Simulation summary

A neutral Mo vacancy (site 3 of 4) in Mo4SSe5Te2 (space group P3m1) (36-atom cell) was studied in HSE06+D3(BJ) (remark: doubtful), where its net magnetic moment of the simulation cell (spin only) equals 0.500 μ_B and its largest local magnetic moment (spin contribution) equals 0.074 μ_B.
Within HSE06, Cl5Cs2MoO (space group I4mm, #107) is found to have a largest local magnetic moment (spin contribution) of 0.485 μ_B.
Within r2SCAN, Al substituting for Sn (site 2 of 3) in Sn3Ge12Si (space group P3m1) (1 in 9) is found to have a cell length a of 4.091 angstrom, a c of 27.13 angstrom, an average of the 4 shortest interatomic distances from the doping site of 2.459 angstrom and a relative change in mean atomic volume of -1.058 %.
Within HISS+SOC, chalcopyrite Ga0.5Al0.5As(110) surface (18.0-Å-thick slab) is found to have a calculated minimum direct band gap of 2.283 eV.
Within SOGGA, the point defect Cr(V) (site 3 of 3) in O8SnV3 (space group P1, #1) (substitution level 1/9) is found to have a calculated HOMO-LUMO energy gap ΔEHL of 0.055 eV.
Within r²SCAN-L, the point defect Ag(Al) in B2 nickel monoaluminide (space group Pm-3m, #221) (substitution level 1/16) is found to have an electronic density of states near the Fermi level (within about 0.4 eV) of 0.462 states/eV per atom.
BiSe2Ti(11-20) surface (space group P-6m2, #187) (3.5-Å-thick slab) was studied in HSE06 (remark: doubtful), where its total magnetic moment per atom equals 0.27 μB per atom.
Within r2SCAN, the point defect Au(Al) in Rh2O3(II)-type aluminium oxide (substitution level 1/16) is found to have a substitution energy of 10.33 eV.